Computed values

| crystal | symmetry | case | method | result |
|---|---|---|---|---|
| Mn2S3 | R-3c | - | r²SCAN | density of states within about 0.2 eV of the Fermi level 0.437 states/eV per atom; largest spin moment on one atom 2.785 μB |
| NiNa2CuO4 | P2/m | - | BEEF-vdW | density of states within about 0.2 eV of the Fermi level 0.446 states/eV per atom; spin polarisation near the Fermi level -11.76 %; largest spin moment on one atom 0.755 μB |
| hcp Nb | - | - | LDA | density of states within about 0.2 eV of the Fermi level 1.305 states/eV per atom; mean Fermi velocity 5.218 10⁵ m/s |
| Pd5In | Cmmm | +2.4% shear strain between [010] and [100] | optPBE-vdW | density of states within about 0.2 eV of the Fermi level 0.901 states/eV per atom |
| 3C-Ag | - | +1.5% biaxial strain in the (110) plane | MS-B86bl | density of states within about 0.2 eV of the Fermi level 0.267 states/eV per atom; mean Fermi velocity 14.22 10⁵ m/s; energy relative to the unstrained cell 3.460 meV/atom; mean in-plane stress, positive in tension 2.297 GPa |
| TaCo3Al2 | P4/mmm | - | HSE | density of states within about 0.2 eV of the Fermi level 0.283 states/eV per atom |
| AuZn5 | Cmmm | - | r²SCAN | density of states within about 0.2 eV of the Fermi level 0.253 states/eV per atom |
| Ni2CuIn5 | Imm2 | - | r²SCAN | density of states within about 0.2 eV of the Fermi level 0.458 states/eV per atom |